interstitial Zn near the interface of amorphous SiO2 on amorphous InGaZnO4 (model 2), 0.7 Å into the amorphous SiO2 from interface 1, bonded to 4 O at charge +2, bonded to 4 O at charge 0
functional: TASK
remark: one site in one model; includes a wider rearrangement of the stack; the same calculation in HSE06 missed its lab check
thermodynamic transition level ε(+2/0) relative to the valence band maximum of amorphous InGaZnO4: 1.90 eV